{"compound": "TaAsCl", "space_group": "P-6m2", "method": "LDA", "DOS within ~0.2 eV of EF [states/eV per atom]": 0.440}
{"compound": "AgCu2Pb", "space_group": "F-43m", "method": "PBE", "DOS within ~0.2 eV of EF [states/eV per atom]": 0.253, "average band velocity magnitude at EF [10⁵ m/s]": 10.06}
{"compound": "Ti3Hf2C2N3", "space_group": "I4/mmm", "system": "(001) biaxial strain, ε = +1.6%", "method": "LDA", "DOS within ~0.2 eV of EF [states/eV per atom]": 0.352, "total energy per atom referenced to zero strain [meV per atom]": 10.41, "mean in-plane normal stress in the tension-positive convention [GPa]": 9.686}
{"compound": "AuAgPdSn", "space_group": "P3m1", "method": "PBEsol", "DOS within ~0.2 eV of EF [states/eV per atom]": 0.431, "average band velocity magnitude at EF [10⁵ m/s]": 7.698}
{"compound": "Ta2VSi6", "space_group": "C222", "method": "LDA", "DOS within ~0.2 eV of EF [states/eV per atom]": 0.404}
{"compound": "TiTaNi2Si4", "space_group": "P2/m", "method": "r2SCAN", "DOS within ~0.2 eV of EF [states/eV per atom]": 0.486}
{"compound": "CoAgSn8", "space_group": "C222", "method": "RPBE", "DOS within ~0.2 eV of EF [states/eV per atom]": 0.389}
{"compound": "GeIn2STe3", "space_group": "R3m", "method": "r²SCAN+rVV10", "DOS within ~0.2 eV of EF [states/eV per atom]": 0.206}
{"compound": "Ba2AgAuSb2", "space_group": "P-6m2", "method": "PBE", "remark": "doubtful", "DOS within ~0.2 eV of EF [states/eV per atom]": 0.049}
{"compound": "LaBiFe2O6", "space_group": "R3", "system": "nonmagnetic calculation", "method": "PBEsol", "DOS within ~0.2 eV of EF [states/eV per atom]": 1.289, "relative energy vs. the run started from ferromagnetic order [meV per Fe atom]": 432.6}
{"compound": "WTiO4", "space_group": "Cmmm", "system": "ε = -3% along [100], all other strain components zero", "method": "PBEsol", "DOS within ~0.2 eV of EF [states/eV per atom]": 0.580}
{"compound": "Sn2GeC", "space_group": "P-4m2", "system": "(001) biaxial strain, ε = +1%", "method": "PBEsol", "remark": "doubtful", "DOS within ~0.2 eV of EF [states/eV per atom]": 0.156}
{"compound": "GdYAs2", "space_group": "R-3m", "method": "r2SCAN", "DOS within ~0.2 eV of EF [states/eV per atom]": 0.073, "near-EF spin polarization [%]": 37.13, "largest local magnetic moment (spin contribution) [μB]": 7.022}
{"compound": "CdSiAsCl", "space_group": "P3m1", "system": "at 2 gigapascals", "method": "rev-vdW-DF2", "remark": "doubtful", "DOS within ~0.2 eV of EF [states/eV per atom]": 0.264}
{"compound": "hexagonal TiB2", "system": "(11-20) biaxial strain, ε = -3%", "method": "r2SCAN", "DOS within ~0.2 eV of EF [states/eV per atom]": 0.111, "total energy per atom referenced to zero strain [meV per atom]": 34.20, "mean in-plane normal stress in the tension-positive convention [GPa]": -22.33}
{"compound": "Hf2ZrTiSi4", "space_group": "Pm", "system": "+4.5% biaxial strain in the (001) plane", "method": "PBE", "DOS within ~0.2 eV of EF [states/eV per atom]": 0.305}
{"compound": "BaPd2P2", "space_group": "P4/mmm", "method": "revPBE", "DOS within ~0.2 eV of EF [states/eV per atom]": 0.275}
{"compound": "TiVO4", "space_group": "I-4m2", "system": "(110) in-plane biaxial strain of +2.4%, no out-of-plane cell relaxation", "method": "PBEsol", "DOS within ~0.2 eV of EF [states/eV per atom]": 0.556, "near-EF spin polarization [%]": 93.69, "largest local magnetic moment (spin contribution) [μB]": 0.782, "total energy per atom referenced to zero strain [meV per atom]": 14.36, "mean in-plane normal stress in the tension-positive convention [GPa]": 8.520}
{"compound": "Mn2OSe", "space_group": "R-3m", "system": "at 15 GPa", "method": "PBEsol", "DOS within ~0.2 eV of EF [states/eV per atom]": 0.526, "average band velocity magnitude at EF [10⁵ m/s]": 3.416, "near-EF spin polarization [%]": -28.49, "largest local magnetic moment (spin contribution) [μB]": 3.153}
{"compound": "Ir3Rh", "space_group": "C2/m", "method": "PBE", "DOS within ~0.2 eV of EF [states/eV per atom]": 1.025}
{"compound": "ZrNbN2", "space_group": "P4/mmm", "method": "PBE", "DOS within ~0.2 eV of EF [states/eV per atom]": 0.457, "average band velocity magnitude at EF [10⁵ m/s]": 8.227}
{"compound": "Mn3Si", "space_group": "Fm-3m", "lab value": "ordered moment = 0.19 μB (DO3, for Mn, A,C site)", "method": "PBE", "remark": "doubtful", "DOS within ~0.2 eV of EF [states/eV per atom]": 0.801, "average band velocity magnitude at EF [10⁵ m/s]": 1.886, "near-EF spin polarization [%]": 85.87, "largest local magnetic moment (spin contribution) [μB]": 2.390}
{"compound": "ThSbTe", "space_group": "P4/nmm", "system": "(001) biaxial strain, ε = +0.5%", "method": "LDA", "DOS within ~0.2 eV of EF [states/eV per atom]": 0.466}
{"compound": "CuSe", "space_group": "Fm-3m", "method": "PBE", "DOS within ~0.2 eV of EF [states/eV per atom]": 0.530, "average band velocity magnitude at EF [10⁵ m/s]": 8.121, "ΔE relative to P63/mmc [meV per atom]": 70.62}